DFT results

Within r²SCAN with spin–orbit coupling, holes in the valence band of ZnGaAsS in R3m is found to have a thermopower at room temperature for a doping level of 1e+18 cm⁻³ of 371 μV/K, a thermopower at room temperature for a doping level of 1e+19 cm⁻³ of 192 μV/K, a thermopower at room temperature for a doping level of 1e+20 cm⁻³ of 90 μV/K and a thermopower at room temperature for a doping level of 1e+21 cm⁻³ of 34 μV/K.

Within HSE06 with spin–orbit coupling, electrons in beta-HfNBr in R-3m is found to have a thermopower at room temperature for a doping level of 1e+18 cm⁻³ of -589 μV/K, a thermopower at room temperature for a doping level of 1e+19 cm⁻³ of -390 μV/K, a thermopower at room temperature for a doping level of 1e+20 cm⁻³ of -193 μV/K and a thermopower at room temperature for a doping level of 1e+21 cm⁻³ of -35 μV/K.

Within r²SCAN with spin–orbit coupling, CB electrons in pyrochlore cadmium pyrotantalate is found to have a thermopower at room temperature for a doping level of 1e+18 cm⁻³ of -358 μV/K, a thermopower at room temperature for a doping level of 1e+19 cm⁻³ of -172 μV/K and a thermopower at room temperature for a doping level of 1e+20 cm⁻³ of -50 μV/K.

CB electrons in CuSnSeF in P4/nmm was studied in HSE06 with spin–orbit coupling, where its thermopower at room temperature for a doping level of 1e+18 cm⁻³ equals -475 μV/K, its thermopower at room temperature for a doping level of 1e+19 cm⁻³ equals -280 μV/K, its thermopower at room temperature for a doping level of 1e+20 cm⁻³ equals -116 μV/K and its thermopower at room temperature for a doping level of 1e+21 cm⁻³ equals -41 μV/K.

CB electrons in Mg2Ir5SiB2 in P4/mbm was studied in HSE06 with spin–orbit coupling, where its thermopower at room temperature for a doping level of 1e+18 cm⁻³ equals 4 μV/K, its thermopower at room temperature for a doping level of 1e+19 cm⁻³ equals 4 μV/K, its thermopower at room temperature for a doping level of 1e+20 cm⁻³ equals 4 μV/K and its thermopower at room temperature for a doping level of 1e+21 cm⁻³ equals 5 μV/K.

Within HSE06 with spin–orbit coupling, holes in SbF5 in C2/c (remark: The holes are so heavy that they may hop rather than move in bands, which the calculation assumes) is found to have a thermopower at room temperature for a doping level of 1e+18 cm⁻³ of 830 μV/K, a thermopower at room temperature for a doping level of 1e+19 cm⁻³ of 631 μV/K, a thermopower at room temperature for a doping level of 1e+20 cm⁻³ of 433 μV/K and a thermopower at room temperature for a doping level of 1e+21 cm⁻³ of 234 μV/K.

CB electrons in Bi2Se2S in R3m was studied in HSE06 with spin–orbit coupling, where its thermopower at room temperature for a doping level of 1e+18 cm⁻³ equals -290 μV/K, its thermopower at room temperature for a doping level of 1e+19 cm⁻³ equals -120 μV/K and its thermopower at room temperature for a doping level of 1e+20 cm⁻³ equals -44 μV/K.

Within HSE06 with spin–orbit coupling, holes in the valence band of calcium D-gluconate in C2 is found to have a thermopower at room temperature for a doping level of 1e+18 cm⁻³ of 690 μV/K, a thermopower at room temperature for a doping level of 1e+19 cm⁻³ of 491 μV/K, a thermopower at room temperature for a doping level of 1e+20 cm⁻³ of 291 μV/K and a thermopower at room temperature for a doping level of 1e+21 cm⁻³ of 84 μV/K.